Relaxed structures from a DFT study of interstitial H near the interface of amorphous Al2O3 on β-Ga2O3(-201)

They can include metastable forms and reference structures, such as a clean host or a free molecule. Learned potentials proposed many of the starting structures, and made any amorphous part.

A periodic cell (Al96Ga120HO324, charge -1), relaxed in HSE06:
541
Lattice="10.9108 10.5813 0 -10.2616 10.5813 0 0 0 25.3893" pbc="T T T"
Al 0.463 9.936 0.021
Al 0.783 20.52 0.025
Ga -4.619 8.687 0.112
Ga 5.969 8.686 0.114
Ga 3.674 6.657 0.215
Ga 3.995 17.242 0.218
Ga -0.718 2.257 0.348
Ga -0.388 12.833 0.349
Ga 1.684 4.234 0.443
Ga -2.429 10.729 0.418
Ga 8.153 10.733 0.416
Ga 2.008 14.818 0.438
O 3.373 4.854 0.806
O -5.142 6.944 0.766
O 5.447 6.944 0.762
O 3.697 15.438 0.812
O -2.976 9.075 1.012
O 7.608 9.082 1.015
O 0.979 2.666 1.067
O 0.398 5.515 1.062
O -5.826 9.955 1.097
O 4.765 9.957 1.097
O 1.312 13.246 1.065
O -4.059 14.599 1.149
O 0.725 16.101 1.058
O -2.195 6.134 1.163
O -0.666 11.046 1.165
O 9.913 11.053 1.169
O -3.612 12.018 1.247
O -6.383 12.49 1.231
O 4.208 12.491 1.237
O 6.526 14.601 1.159
O -1.869 16.718 1.156
O 2.615 7.689 1.29
O -0.093 8.489 1.306
O -8.746 10.43 1.312
O 1.85 10.422 1.309
O 6.974 12.021 1.258
O 2.931 18.278 1.284
O 0.225 19.083 1.307
O -1.779 3.389 1.409
O -1.453 13.971 1.397
Ga -4.14 5.891 2.013
Ga -3.809 16.471 2.011
Ga -5.925 14.343 2.078
Ga 4.66 14.347 2.082
Ga 1.039 7.187 2.248
Ga -1.897 8.025 2.176
Ga -7.375 9.282 2.161
Ga 3.219 9.277 2.161
Ga -8.194 12.185 2.224
Ga 2.401 12.182 2.225
Ga 1.36 17.777 2.247
Ga -1.574 18.614 2.177
Ga -5.201 11.381 2.416
Ga 5.392 11.376 2.418
Ga -1.212 4.947 2.481
Ga -2.999 13.488 2.475
Ga 7.591 13.484 2.481
Ga -0.892 15.534 2.476
Ga 0.263 10.103 2.619
Ga 0.577 20.695 2.623
O 2.745 3.218 3.133
O 4.927 5.321 3.096
O -3.476 7.368 3.134
O 7.114 7.376 3.127
O 3.08 13.8 3.145
O 5.253 15.901 3.112
O -0.368 17.308 3.247
O -0.695 6.714 3.257
O -6.958 10.969 3.287
O 3.642 10.97 3.293
O -4.764 13.11 3.319
O 5.826 13.111 3.333
O -2.603 15.226 3.345
O -2.925 4.64 3.36
O 2.07 6.022 3.42
O -6.299 8.186 3.407
O 4.297 8.19 3.407
O 1.487 8.829 3.408
O -1.33 9.45 3.427
O 9.252 9.457 3.445
O 2.399 16.613 3.419
O 1.804 19.419 3.406
O 0.617 1.082 3.479
O -4.126 10.252 3.483
O 6.459 10.255 3.501
O 0.95 11.657 3.461
O 0.263 14.504 3.54
O -0.064 3.925 3.562
O -1.935 12.344 3.57
O 8.648 12.348 3.597
Ga 3.778 6.503 3.936
Ga -4.603 8.541 4.006
Ga 5.992 8.534 4.027
Ga 4.104 17.082 3.96
Ga 1.66 4.353 4.082
Ga -2.465 10.684 4.137
Ga -0.254 12.841 4.129
Ga 1.977 14.943 4.06
Ga -0.581 2.268 4.155
Ga 8.115 10.687 4.161
Ga -0.83 6.872 5.134
Ga -0.508 17.476 5.125
Ga -3.028 4.767 5.213
Ga -7.076 11.106 5.15
Ga 3.53 11.102 5.155
Ga -4.894 13.234 5.193
Ga 5.706 13.232 5.197
Ga -2.705 15.363 5.208
Ga 1.39 8.947 5.253
Ga 1.707 19.537 5.251
O -1.322 5.197 5.717
O 0.853 7.27 5.727
O -7.515 9.429 5.73
O 3.077 9.431 5.735
O -5.368 11.531 5.662
O 5.23 11.542 5.705
O -3.191 13.67 5.715
O 7.403 13.66 5.745
O -0.984 15.792 5.669
O 1.18 17.859 5.722
O 3.655 6.621 5.84
O 1.476 4.478 5.937
O -4.72 8.705 5.886
O 5.875 8.729 5.899
O -6.09 14.434 5.857
O 4.555 14.423 5.949
O 1.825 15.068 5.922
O -3.859 16.598 5.864
O 3.993 17.187 5.862
O -0.71 2.38 6.001
O -4.175 5.958 5.955
O -1.972 8.041 5.951
O 0.223 10.152 5.994
O -2.547 10.816 5.966
O 8.023 10.836 6
O -8.186 12.293 5.991
O 2.404 12.292 5.967
O -0.365 12.942 5.965
O -1.648 18.627 5.975
O 0.542 20.739 6.008
Ga 4.82 5.417 6.84
Ga -6.494 8.362 6.947
Ga -4.339 10.477 6.94
Ga 0.042 14.737 6.949
Ga 5.174 15.969 6.949
Ga 0.517 1.133 7.005
Ga 2.711 3.255 7.002
Ga -0.29 4.137 6.985
Ga 1.875 6.234 6.97
Ga -3.533 7.492 6.96
Ga 7.053 7.461 6.987
Ga 4.1 8.377 6.952
Ga -1.355 9.59 6.979
Ga 9.236 9.578 7.006
Ga 6.262 10.476 6.97
Ga 0.83 11.72 6.978
Ga -2.155 12.615 7.007
Ga 8.437 12.604 7.016
Ga 3.005 13.835 6.976
Ga 2.217 16.825 6.962
O 2.512 7.797 7.936
O -3.743 11.993 7.894
O -1.488 14.187 7.893
O 2.841 18.376 7.942
O 0.92 2.899 8.004
O -1.858 3.574 8.004
O 3.051 5.036 7.975
O 0.318 5.67 7.994
O -5.316 7.131 7.976
O 5.271 7.182 7.963
O -3.129 9.218 7.983
O 7.463 9.229 8
O -5.88 9.902 7.955
O 4.708 9.924 7.968
O -0.946 11.363 8.014
O 9.644 11.358 8.014
O 6.871 12.03 7.995
O 1.26 13.487 7.986
O 3.428 15.616 7.987
O 0.668 16.255 7.981
O -4.494 15.031 8.079
O -2.51 6.422 8.22
O -0.317 8.524 8.217
O 1.869 10.649 8.214
O -8.695 10.655 8.232
O -6.458 12.813 8.229
O 4.053 12.783 8.213
O 6.219 14.901 8.213
O -2.218 16.928 8.238
O 0.001 19.084 8.235
Ga -3.009 4.759 8.804
Ga -0.823 6.858 8.796
Ga 1.376 8.97 8.771
Ga -6.985 11.136 8.759
Ga 3.558 11.104 8.765
Ga 5.734 13.228 8.791
Ga -4.715 13.313 8.814
Ga -2.77 15.204 8.825
Ga -0.53 17.396 8.79
Ga 1.701 19.551 8.774
H -3.17 13.679 9.384
Ga 2.996 5.139 9.846
Ga 5.185 7.238 9.831
Ga -5.409 7.25 9.846
Ga -3.237 9.361 9.846
Ga 1.118 13.626 9.845
Ga 0.794 3.04 9.861
Ga 7.353 9.36 9.861
Ga -1.035 11.462 9.877
Ga 9.525 11.488 9.87
Ga 3.311 15.73 9.86
O 0.307 1.356 10.412
O 2.483 3.475 10.417
O 4.679 5.581 10.44
O -3.72 7.681 10.421
O 6.857 7.694 10.435
O -1.539 9.777 10.403
O 9.04 9.808 10.421
O 0.664 11.932 10.395
O 2.821 14.048 10.402
O 5.004 16.163 10.428
O -0.368 4.23 10.641
O -6.568 8.428 10.633
O 4.018 8.425 10.623
O 1.263 9.085 10.633
O -4.385 10.563 10.628
O 6.195 10.569 10.621
O -7.136 11.206 10.627
O 3.458 11.216 10.627
O 8.368 12.687 10.643
O -0.038 14.806 10.646
O 1.589 19.666 10.635
O -3.11 4.886 10.672
O 1.841 6.327 10.672
O -0.914 6.98 10.663
O -5.021 13.334 10.732
O 5.628 13.35 10.655
O 2.165 16.911 10.679
O -0.579 17.568 10.663
O -2.118 12.583 10.831
O -2.768 15.528 10.753
Ga -5.94 9.984 11.63
Ga 4.647 9.975 11.616
Ga -8.898 10.856 11.621
Ga 1.682 10.864 11.635
Ga -1.917 3.653 11.662
Ga 0.265 5.758 11.678
Ga -2.693 6.628 11.711
Ga 2.463 7.868 11.652
Ga -0.501 8.733 11.673
Ga -3.79 12.103 11.679
Ga 6.808 12.106 11.651
Ga -6.721 12.998 11.674
Ga 3.861 12.992 11.663
Ga -1.59 14.247 11.691
Ga -4.559 15.108 11.74
Ga 6.028 15.108 11.707
Ga 0.584 16.341 11.69
Ga -2.378 17.204 11.722
Ga 2.785 18.45 11.665
Ga -0.173 19.306 11.66
O 0.103 10.307 12.611
O -8.278 12.391 12.633
O 2.316 12.395 12.641
O 0.445 20.867 12.619
O -4.263 6.066 12.7
O -2.063 8.17 12.665
O -7.71 9.605 12.673
O 2.873 9.615 12.666
O -5.539 11.728 12.745
O 5.061 11.759 12.718
O 7.256 13.879 12.741
O 4.455 14.542 12.659
O -6.146 14.554 12.696
O -3.951 16.659 12.742
O -1.738 18.758 12.66
O -0.875 2.579 12.843
O -1.469 5.414 12.775
O 0.679 7.544 12.787
O -4.907 8.906 12.847
O 5.673 8.923 12.85
O 7.844 11.029 12.848
O -3.335 13.881 12.774
O -1.117 16.005 12.804
O 1.014 18.12 12.791
O 1.286 4.685 12.871
O -2.772 11.02 12.898
O -0.538 13.195 12.896
O 1.633 15.263 12.863
O 3.447 6.861 12.971
O 3.79 17.427 12.961
Ga -1.065 11.507 13.331
Ga 9.547 11.477 13.347
Ga 0.822 2.998 13.389
Ga -3.224 9.337 13.429
Ga 7.365 9.351 13.413
Ga 1.163 13.588 13.409
Ga 2.955 5.161 13.467
Ga -5.424 7.267 13.468
Ga 5.149 7.281 13.476
Ga 3.298 15.732 13.46
Al -7.792 9.726 14.439
Al 2.793 9.735 14.434
Al -5.594 11.782 14.539
Al 4.998 11.79 14.519
Al 7.217 13.958 14.536
Al -1.441 5.492 14.595
Al 0.559 7.646 14.598
Al -3.379 13.962 14.561
Al -1.115 16.072 14.615
Al 0.887 18.221 14.601
O 4.447 10.156 14.947
O -6.141 10.144 14.962
O -3.973 12.344 15.033
O 6.625 12.339 15.004
O -2.037 3.873 15.079
O 0.19 5.981 15.122
O 1.624 10.828 15.148
O -1.723 14.46 15.111
O 0.521 16.557 15.132
O 0.736 2.896 15.218
O 2.159 8.244 15.16
O -8.966 10.815 15.151
O -1.175 11.566 15.187
O 9.413 11.557 15.187
O 1.082 13.5 15.239
O -4.6 15.11 15.235
O 5.999 15.105 15.217
O 2.487 18.815 15.165
O 2.871 5.043 15.277
O -2.565 6.671 15.322
O -5.24 7.366 15.316
O 5.34 7.378 15.324
O -3.321 9.477 15.272
O 7.267 9.491 15.257
O 3.213 15.621 15.269
O -2.241 17.257 15.334
O -0.599 8.757 15.402
O -6.737 12.883 15.377
O 3.86 12.886 15.368
O -0.274 19.333 15.405
Al -4.143 6.065 15.92
Al -3.826 16.652 15.924
Al -8.408 12.284 16.011
Al 2.188 12.291 16.013
Al -2.946 11.248 16.114
Al 7.639 11.251 16.11
Al -6.204 14.478 16.113
Al 4.392 14.477 16.107
Al -0.937 2.727 16.208
Al -5.019 9.045 16.174
Al 5.568 9.055 16.168
Al -0.085 10.36 16.166
Al 10.502 10.352 16.172
Al -0.614 13.307 16.218
Al -2.125 8.298 16.431
Al 8.46 8.293 16.429
Al 1.368 5.165 16.453
Al 1.694 15.735 16.451
Al 2.338 8.319 16.961
Al 2.662 18.891 16.966
O 0.11 1.368 17.124
O -4.618 10.694 17.073
O 5.968 10.706 17.062
O 0.434 11.951 17.125
O -2.282 12.824 17.089
O 8.303 12.835 17.067
O -0.091 4.17 17.184
O -1.862 10.2 17.237
O 8.722 10.205 17.237
O 0.229 14.752 17.194
O -3.833 8.07 17.346
O 6.755 8.085 17.344
O -6.639 9.035 17.267
O 3.948 9.048 17.259
O 2.661 4.192 17.446
O -3.657 5.247 17.396
O 1.506 6.793 17.35
O 2.99 14.766 17.437
O -3.34 15.835 17.404
O 1.833 17.364 17.355
O 1.037 9.459 17.453
O -7.66 11.602 17.549
O 1.36 20.033 17.458
O 2.928 11.611 17.55
O -1.275 7.194 17.709
O -5.167 14.098 17.682
O 5.424 14.101 17.675
O -0.952 17.776 17.713
Al -6.172 10.709 17.916
Al 4.417 10.718 17.913
Al -3.288 13.985 18.092
Al 7.304 13.986 18.083
Al -9.187 11.001 18.285
Al 1.399 11.005 18.284
Al -2.382 5.95 18.36
Al -2.059 16.531 18.363
Al 3.817 4.121 18.738
Al 0.328 7.423 18.69
Al 4.144 14.701 18.733
Al 0.652 18.001 18.691
Al -2.469 11.129 18.81
Al 8.117 11.122 18.813
Al -0.368 4.109 18.913
Al -0.048 14.691 18.92
O -2.119 4.261 18.973
O -1.799 14.843 18.979
Al -3.955 8.275 19.114
Al 6.63 8.276 19.113
O -3.641 12.499 19.175
O 6.951 12.499 19.167
O 0.116 5.747 19.558
O 2.106 7.909 19.631
O 0.437 16.329 19.561
O 2.431 18.489 19.632
O 4.172 5.566 19.676
O -3.106 6.807 19.723
O -5.66 8.343 19.715
O 4.925 8.345 19.712
O -3.038 9.637 19.702
O 7.547 9.636 19.705
O -5.902 11.024 19.665
O 4.691 11.026 19.663
O 4.499 16.146 19.671
O -2.784 17.391 19.725
O 0.455 2.879 19.863
O -0.282 8.587 19.921
O -1.125 11.27 19.891
O 9.461 11.268 19.892
O 0.78 13.46 19.865
O 0.043 19.167 19.924
O -9.103 10.758 19.956
O 1.485 10.76 19.954
O -6.783 13.523 20.009
O 3.807 13.524 20.005
Al 3.61 7.182 20.122
Al 3.936 17.761 20.119
Al -5.053 12.647 20.28
Al 5.54 12.649 20.278
Al 1.929 3.069 20.822
Al 1.23 9.109 20.842
Al -6.175 9.713 20.795
Al 4.412 9.716 20.793
Al 2.257 13.651 20.821
Al 1.555 19.688 20.844
Al -0.067 1.276 20.903
Al -1.529 9.61 20.861
Al 9.058 9.608 20.863
Al 0.258 11.858 20.902
O -4.46 14.3 20.977
O 6.13 14.3 20.975
Al 5.025 5.3 21.349
Al 0.319 5.818 21.305
Al 5.351 15.88 21.345
Al 0.644 16.401 21.308
Al -2.602 6.496 21.395
Al -2.278 17.078 21.396
O 1.659 4.658 21.672
O 1.985 15.241 21.67
O -1.353 5.235 21.837
O -6.494 6.864 21.802
O 4.093 6.868 21.804
O -7.673 9.428 21.766
O 2.914 9.43 21.763
O -1.029 15.817 21.837
O -1.941 8.03 21.919
O 0.011 10.241 21.915
O -1.616 18.612 21.92
O 0.334 20.822 21.917
O 1.56 1.827 21.957
O 0.899 7.316 22.002
O -4.862 12.054 21.973
O 5.727 12.055 21.973
O 1.89 12.408 21.956
O 1.225 17.899 22.004
O -4.181 6.24 22.075
O 6.406 6.241 22.078
O -5.046 9.321 22.081
O 5.539 9.323 22.081
O -1.1 2.208 22.24
O -0.773 12.789 22.239
O -2.444 10.54 22.324
O 8.143 10.541 22.324
Al -4.104 10.649 22.747
Al 6.483 10.65 22.748
O 4.284 4.41 22.772
Al -5.104 7.648 22.821
Al 5.482 7.65 22.822
Al -4.66 13.713 22.764
Al 5.927 13.714 22.764
O 4.609 14.99 22.768
Al -1.705 3.733 22.902
Al -1.378 14.313 22.901
Al 2.642 4.759 23.171
Al -1.001 11.224 23.214
Al 9.586 11.225 23.213
Al 2.968 15.342 23.169
O -3.401 3.695 23.494
O -3.074 14.272 23.492
Al -7.484 9.411 23.555
Al 3.104 9.411 23.553
Al 1.728 1.72 23.679
Al 0.974 7.369 23.732
Al -1.962 8.297 23.665
Al 2.056 12.302 23.678
Al 1.3 17.952 23.734
Al -1.637 18.881 23.666
O -3.671 7.969 23.981
O 6.916 7.974 23.981
O 2.047 3.409 24.147
O -7.214 11.114 24.099
O 3.375 11.114 24.099
O 2.377 13.992 24.146
O 2.195 6.136 24.209
O -0.725 7.041 24.237
O -6.32 8.162 24.181
O 4.267 8.164 24.182
O 2.52 16.718 24.21
O -0.4 17.626 24.238
O 1.528 8.949 24.257
O 1.85 19.533 24.26
O 0.231 1.025 24.356
O -0.848 4.151 24.409
O -1.167 9.724 24.397
O 9.415 9.729 24.398
O 0.561 11.605 24.355
O -4.993 12.992 24.404
O 5.592 12.996 24.407
O -0.516 14.735 24.402
O -4.398 10.494 24.496
O 6.193 10.5 24.498
O -2 12.246 24.675
O 8.581 12.253 24.679
Al -5.775 11.548 25.145
Al 4.812 11.549 25.147
Al -3.446 13.451 25.149
Al 7.138 13.456 25.151
Al -1.004 5.659 25.298
Al -0.679 16.24 25.295
